First-principles data

ZrTa2C3 [P-3m1], Mn substituting for Zr, 1 in 4
functional: SCAN
remark: doubtful: it includes the strain energy of another functional's geometry
substitutional energy: 3.42 eV

ordered Hf0.5Zr0.5O2 [#11], (010) surface, 5.4 Å thick layer
functional: PBE
E_vac − E_CBM: 2.52 eV

Mo3ReS8 [#25], neutral Mo interstitial (Mo_i), 24-site supercell, all Δμ = 0 relative to the elemental phases
functional: PBE+D3(BJ)
formation enthalpy: 1.64 eV

willemite-II Si3N4, C dopant on a N site (CN), 1 of 16 replaced
functional: PBE
largest atomic spin magnetic moment: 0.222 Bohr magnetons

Ni2MnGa [#139], (100) surface, 5.6 Å thick layer
functional: PBEsol
work function Φ: 4.53 eV

MnP-type NiSi, (001) surface, 8.4 Å thick layer
functional: PET-OMAD-S (machine-learned potential)
surface formation energy: 1.98 J m-2

ordered Hf0.5Ti0.5SSe, P dopant on a S site (PS) in a sheet, 1 of 12 replaced
functional: r2SCAN
substitutional energy: 2.64 eV

B20 PtAl [#198], Cd dopant on an Al site (CdAl), 1 of 16 replaced
functional: PBEsol
unit-cell parameter a: 4.886 Å
avg. dopant–NN distance (7 neighbors): 2.727 Å
per-atom volume change ΔV/V_0: 1.377 %